LiPdH [P4/mmm, tetragonal], relaxed using the r2SCAN functional by DFT-PBEsol => product ρλ of resistivity and mean free path (constant mean free path, along a) 14.7 ×10⁻¹⁶ Ω m², product ρλ of resistivity and mean free path (constant mean free path, along c) 14.5 ×10⁻¹⁶ Ω m², product ρλ of resistivity and mean free path (constant mean free path, from the conductivity's mean over directions) 14.6 ×10⁻¹⁶ Ω m²
one copper atom incorporated on the silicon sublattice in the outermost plane of the silicon-terminated (10-12) face of TaSi2 by rev-vdW-DF2 (remark: this method missed its lab check on pure metals; metastable, as a structure with a displaced host atom lies lower) => substitution energy (Cu taken from solid Cu, Si returned to solid Si) 1.68 eV, segregation energy (from the like site 4.2 Å deep, negative if this site is favored) 0.40 eV
gas-phase dissociative electron attachment e⁻ + SiH3CH2SiH2Me → SiH3CH2SiHCH3⁻ + H, parent molecule: 1,3-disilabutane by ωB97M-V//ωB97X-D3(BJ) (remark: not checked against measurements) => thermochemical threshold energy at 0 K 2.67 eV
third transition state in the aqueous cleavage of the Si-O bond of Si(OSiH3)2F-OSiH3 (a cluster model of SiO2) by HF with H3PO4, 3 further explicit waters, etchant at 1 mol/L, its parts already together, associative path; at this point: Si-O breaks by B3LYP-D4/C-PCM => Si-O distance (bond to the leaving group) 2.095 Å, magnitude of the imaginary frequency 46 cm-1
amorphous Ga2O3, O atom (bonded to 3 Ga; 3.69 Å from the defect) (the higher in coupling of 2 such) at interstitial H (charge -1; as H on metal; nearest metals Ga at 1.5 Å, Ga at 2.9 Å, Ga at 2.9 Å, Ga at 3.0 Å and Ga at 3.3 Å) by HSE06 on r²SCAN geometries (remark: such values missed their lab check; a learned potential made the glass; usually not the lowest form at this charge) => quadrupole coupling C_Q of ¹⁷O 6.25 MHz
diamond cubic Si [Fd-3m], Tc on Si's site, charge +1, spin 1, about Td symmetry, nucleus: Si with 4 Si at 2.35 to 2.37 Å, 3.89 Å from the atom with the most spin, mean of 12 alike by PBEsol on HSE06 geometries (remark: not fully relaxed; another electronic state than HSE06's; not a gapped ground state in this method) => net spin on the atom (in its Voronoi cell) 0.010 electrons
an O vacancy in amorphous In-Ga-Zn oxide (In:Ga:Zn = 1:2:1), 171-atom sample no. 5 by DD-PBE0 + transition-state theory with r²SCAN prefactors (remark: a learned potential made the glass; not checked against measurements; corrected for the glass's own relaxation) => activation energy of the defect's diffusivity (charge +2, 100 to 400 °C) 1.65 eV, log10 of the diffusivity's Arrhenius prefactor in cm²/s (charge +2, 100 to 400 °C) -0.9
amorphous In2O3, O atom (bonded to 3 In; 1.68 Å from the defect) at interstitial H (charge -1; as a hydroxyl; nearest metals In at 2.6 Å, In at 2.6 Å, In at 2.8 Å, In at 2.9 Å and In at 3.0 Å) by DFT-r2SCAN (remark: not checked against measurements; a learned potential made the glass; it may ionize in a larger cell; metals trap two of the electrons, and in HSE06 such forms are almost never as stable as charge +1; includes a lasting rearrangement of the glass; without the cell's charged background, about 0.2 eV higher per unit of positive charge; with the core hole its sign may differ) => initial-state O 1s binding-energy shift (relative to its element's mean in the defect-free film) 0.32 eV, initial-state O 1s binding-energy shift (relative to the same atom without the defect) 0.36 eV
YPt2In [P63/mmc], r2SCAN structure by HSE06 + Boltzmann transport with a constant relaxation time (remark: the same calculation in r2SCAN missed its lab check on Hall coefficients for a constant mean free path; the mean Hall coefficient's sign depends on the scattering that is assumed) => ordinary weak-field Hall coefficient at 295 K (negative if electron-like) (field along a) -0.514 ×10⁻¹⁰ m³/C, ordinary weak-field Hall coefficient at 295 K (negative if electron-like) (field along c) 1.77 ×10⁻¹⁰ m³/C, ordinary weak-field Hall coefficient at 295 K (negative if electron-like) (averaged over directions) 0.248 ×10⁻¹⁰ m³/C
amorphous Si3N4 with 4.3 NH2 and 4.3 NH per nm², reaction Mo(CO)6 → Mo(CO)5* + CO at a full inhibitor layer of CF3COOH (bound by CF3COOH + NH2* → C2O2F3* + NH3; 3.4 per nm²), 1.16 nm² cell, gas at 10 Pa by transition-state theory on optB88-vdW//r²SCAN+rVV10 (remark: not checked against measurements; from a constrained structure, not a true saddle; its edge-sharing tetrahedra may be unusually reactive; one patch of a glass that a learned potential made; the slab has a lower form; with estimated vibrations) => log10 of the net rate per site in s⁻¹, ignoring competing reactions (150 °C) -14.3, log10 of the net rate per site in s⁻¹, ignoring competing reactions (250 °C) -11.6, log10 of the net rate per site in s⁻¹, ignoring competing reactions (350 °C) -9.8
amorphous indium-zinc oxide (1:5 In:Zn), O atom (bonded to 1 In and 3 Zn; 3.12 Å from the defect) (the higher in shift of 2 such) at an O vacancy (charge 0; the missing O was bonded to 3 In; nearest metals In at 1.8 Å, In at 1.9 Å, In at 2.3 Å, Zn at 3.1 Å and Zn at 3.2 Å) by DFT-r2SCAN (remark: not checked against measurements; a learned potential made the glass; with the core hole its sign may differ) => initial-state O 1s binding-energy shift (relative to its element's mean in the defect-free film) 0.13 eV, initial-state O 1s binding-energy shift (relative to the same atom without the defect) -0.02 eV
rhombohedral BTO, Sr(Ba) defect by DFT-r2SCAN (remark: this charge state isn't settled) => distance from the Sr atom to its nearest neighbour, O (charge +2) 2.51 Å, displacement of the Sr atom from the lattice site (charge +2) 0.16 Å
the aqueous cleavage of the Si-O bond of Si(OH)2F-OSiH3 (a cluster model of SiO2) by OH⁻, 1 further explicit water, etchant at 1 mol/L, associative path by ωB97M-V/SMD//B3LYP-D4 (remark: this method missed its lab check; the change with temperature is unreliable; with so few waters the separated reactants lie too high, so the etchant seems too reactive) => Gibbs energy barrier at 80 °C (largest rise from the reactants or any minimum reached first) 49.6 kJ/mol, log10 of the Eyring rate per bond in s⁻¹ (80 °C, 1 mol/L of etchant) 5.5
reaction Si2H6* → 2 SiH3* on Si-terminated ZrSi2(021) (axes c < a < b) by optB88-vdW//rev-vdW-DF2 (remark: not checked against measurements; a pose with a barely broken bond is lower) => reaction energy (each species adsorbed separately) -1.80 eV
amorphous Ga-Zn oxide (Ga:Zn = 1:5), O atom (bonded to 4 Zn; 3.27 Å from the defect) at an O vacancy (charge 0; the missing O was bonded to 4 Zn; nearest metals Zn at 1.4 Å, Zn at 1.9 Å, Zn at 1.9 Å, Ga at 3.3 Å and Zn at 3.5 Å) by DFT-r2SCAN (remark: such values missed their lab check; a learned potential made the glass) => quadrupole coupling C_Q of ¹⁷O 2.30 MHz, field-gradient asymmetry η 0.60
elementary step CF3CO* → CF3* + CO* on Rh(111) at an N precoverage of 4.0 nm⁻², surface cell area 1.01 nm² by optB88-vdW//rev-vdW-DF2 (remark: the same calculation in rev-vdW-DF2 missed its lab check on clean surfaces' barriers) => activation barrier from the adsorbed reactant 1.52 eV, reverse activation barrier from the separately adsorbed products 2.36 eV, energy of the transition state less that on the clean surface, both relative to the gas 0.35 eV
clean Si(001)-2×1 whose outermost atomic layer is Ge, reaction Te (adatom) + Ge (top layer) → Te (top layer) + Ge (adatom) (an adatom's exchange into the top layer), 2.36 nm² surface cell by r²SCAN+rVV10 (remark: not checked against measurements) => activation barrier 1.12 eV, reverse barrier 1.39 eV, overall barrier (largest rise from any state to a later one) 1.12 eV
gaseous AlMe2(OtBu), name: (tert-butoxo)dimethylaluminium by ωB97M-V without VV10//ωB97X-D3(BJ) (remark: not checked against measurements) => mean static electronic polarizability 15.6 Å³
gas-phase dissociative electron attachment e⁻ + TaCl4(OSiMe3) → TaCl4⁻ + OSiMe3 by B2GP-PLYP-D3(BJ)//ωB97X-D3(BJ) (remark: not checked against measurements; a ground state's spin is unsure) => thermochemical threshold energy at 0 K 3.44 eV
amorphous indium gallium zinc oxide with an atomic ratio of In:Ga:Zn = 2:3:1, In atom (bonded to 5 O at 2.09 to 2.21 Å), pristine, quenched model 1 by r²SCAN with semicore states (remark: such values missed their lab check, which had only other elements; a learned potential made the glass) => quadrupole coupling C_Q of ¹¹⁵In 352 MHz
amorphous indium gallium zinc oxide with an atomic ratio of In:Ga:Zn = 5:1:3, O atom (of a hydroxyl; neighbours Ga at 1.96 Å (which has 4 O), In at 2.27 Å (6 O), In at 2.30 Å (6 O); H at 1.001 Å; 1.0 Å from the defect) at interstitial H (charge +1; as a hydroxyl; nearest metals Zn at 2.4 Å, In at 2.6 Å, Ga at 2.6 Å, In at 2.8 Å and In at 3.1 Å) by LAK ΔSCF on r²SCAN geometries (remark: a learned potential made the glass; without the cell's charged background, about 0.2 eV higher per unit of positive charge) => core-level O 1s binding-energy shift (relative to its element's mean in the defect-free film) 1.81 eV
gaseous Mn(EtCp)2, name: bis(ethylcyclopentadienyl)manganese by PBE0-D3(BJ)//ωB97X-D3(BJ) (remark: not checked against measurements) => anion vertical detachment energy 0.57 eV
amorphous hydrogenated silicon with 10 at.% hydrogen content (simulated as H12Si108), one H2 molecule, at one cell's bottleneck, in a ring of 8 Si atoms, centred 1.19 Å from the nearest atom of the undisturbed glass, closest contact H to H 1.62 Å, at the transition state by r²SCAN+rVV10 (remark: a learned potential made the glass; for the intact gas, which may also react with the glass) => Bader charge of the molecule -0.11 e, bond length in the molecule 0.759 Å, largest displacement of an atom of the glass 0.74 Å, strain energy of the glass 0.41 eV
gas-phase reaction AlMeCl2(NCMe) → AlMeCl2 + MeCN, NCMe: acetonitrile by r²SCAN-D4//PBE0-D3(BJ) (remark: this method missed its lab check) => bond dissociation enthalpy at 298 K 102.3 kJ/mol
reaction MoF4(NH2)(g) + e⁻ → MoF3(NH2)⁺(g) + F(g) + 2e⁻ by B2GP-PLYP-D3(BJ)//ωB97X-D3(BJ) (remark: not checked against measurements) => thermochemical threshold energy at 0 K 12.74 eV
trinickel silicide (Ni3Si) [Pm-3m, cubic], hydrogen hopping between interstitial positions, highest-energy TS for 3D migration, H coordination: 2 Ni + 1 Si by DFT-r2SCAN => shortest H-Ni distance 1.52 Å, shortest H-Si distance 1.77 Å, distance of H from the nearest ideal Ni site 1.40 Å, length of H's hop 2.44 Å
charge-compensated Gd-doped tetragonal HfO2 (P42/nmc) with Gd on 6.25% of cation sites and vacancies on 1.56% of O sites, in-plane lattice fixed to the polar phase's (001) plane at -1% biaxial strain, most stable orientation of this phase, one Hf30Gd2O63 special quasirandom structure by DFT-r2SCAN (remark: not checked against measurements; the tetragonal cell is distorted, and is tetragonal only on average) => shortest edge of the pseudocubic cell 4.999 Å, middle edge of the pseudocubic cell 5.141 Å, longest edge of the pseudocubic cell 5.214 Å
amorphous indium-gallium oxide (1:1 In:Ga), O atom (neighbours Ga at 1.90 Å (which has 5 O), Ga at 2.01 Å (5 O), Ga at 2.07 Å (5 O), In at 2.26 Å (6 O)), quenched, defect-free, sample ID 1, 1 eV broadening applied, energy calibrant: measured ZnO peak by LAK with a full core hole on r²SCAN geometries (remark: such values missed their lab check; a learned potential made the glass) => peak energy of the O K-edge absorption (5th of 5 peaks) 544.2 eV
the gas-phase dissociative electron attachment e⁻ + CF3CHFCHF2 → CF3CHF⁻ + CHF2, parent molecule: 1,1,1,2,3,3-hexafluoropropane by ωB97M-V//ωB97X-D3(BJ) (remark: not checked against measurements) => thermochemical threshold energy at 0 K 2.40 eV
alpha-stannous oxide, V(Sn) defect, charge -2, atom: O with 3 Sn at 2.09 to 2.12 Å, 2.5 Å from the defect by HSE06 ΔSCF on r²SCAN geometries (remark: such values missed their lab check) => core-level O 1s binding-energy shift (relative to the perfect crystal) -0.82 eV
(100) facet of HfF4, reaction Hf(hfac)4* → Hf vacancy + Hf(hfac)4(g) at a top Hf atom (originally bonded to 6 F), 1.52 nm² surface cell by HSE06-D3(BJ)//r²SCAN+rVV10 (remark: not checked against measurements; a state may be metastable; crowded by its periodic images) => desorption energy of the etch product 1.00 eV
surface dissociation step CHNH* + * → CNH* + H* on Al/Rh-terminated RhAl(110) by optB88-vdW//rev-vdW-DF2 (remark: not checked against measurements) => reaction energy (each species adsorbed separately) 0.11 eV